Crystal & Space group & Case & Method & Remark & Result \\
\hline
silver fluoride (AgF) & P6$_3$/mmc & - & HSE06 & doubtful: it relaxed to a cell whose proportions differ from the given one's by over 8% & lowest zone-centre optic mode frequency (negative when imaginary) 59.72 1/cm \\
Nb$_2$CuCS$_2$ & P3m1 & under biaxial strain of -1% in the (11-20) plane & r2SCAN & - & cell length a 3.343 Å; cell parameter along the c axis 8.914 Å; density 6.209 g/cm3; ⟨d$_{NN}$⟩ 2.210 Å; shortest Cu–neighbor distance in the first coordination shell 2.162 Å; distance from Cu to its farthest first-shell neighbor 2.287 Å \\
RbMgAsBrCl$_5$ & P1 & - & PBEsol & - & volume 30.1 Å3/atom \\
KInO2 & P-3m1 & - & SevenNet-0 (machine-learned potential) & - & formation energy from the elements -1.55 eV atom⁻¹ \\
InAl$_2$AsPSb & C2 & - & revPBE0 & - & transverse sound velocity v$_t$ of the polycrystalline aggregate 2.926 km/s; Debye characteristic temperature from elastic data 327.3 K \\
ordered Cd$_{0.75}$Zn$_{0.25}$Te$_{0.75}$S$_{0.25}$ & Pmm2 & +2% axial strain along [001] at fixed cross-section & Stillinger-Weber (force field) & - & E(ε) − E(0) 2.779 meV atom⁻¹; stress along the uniaxial loading direction (positive for tension) 1.455 GPa \\
wulfenite (lead molybdate) & I4$_1$/a & - & TASK & - & calculated energy gap 3.37 eV \\
Ba$_2$SrCl$_6$ & P-62m & - & PBE0-1/3+SOC & without LO-TO splitting & highest Γ-point phonon frequency 226 1/cm \\
Ti5NbC3 & P31m & - & LDA & doubtful: it includes the strain energy of another functional's geometry & formation energy from the elements -0.64 eV atom⁻¹ \\
Li2PtH6 & Fm-3m & +3.6% biaxial strain in the (001) plane & r2SCAN & - & lowest zone-centre optic mode frequency (negative when imaginary) -138.9 1/cm; one-third of the trace of the high-frequency dielectric tensor 3.721; directionally averaged long-wavelength refractive index 1.929; optical birefringence (extraordinary minus ordinary) -0.002 \\
Y$_8$Ru$_2$CoNi & P422 & - & HSE03 & - & density of electronic states g(E) within roughly 0.4 eV on either side of the Fermi level 0.897 states/eV per atom; frequency of the highest optical mode at Γ in the computed cell 186.1 1/cm; mixing enthalpy with respect to I422 Y$_4$RuCo and I422 Y$_4$RuNi -1.901 meV atom⁻¹ \\
HfTaNbC$_3$ & I4mm & - & LDA & - & volume 11.2 Å3/atom \\